Calculated properties

KSbF4 (C2, no. 5)
functional: mBJ
remark: doubtful
harmonic mean of the directional hole effective masses: 5.162 m_0